Crystal; System; Method; Nearest-neighbour Ti–C distance, charge state +3 [Å]
beta-silicon carbide; interstitial Ti; r2SCAN; 1.94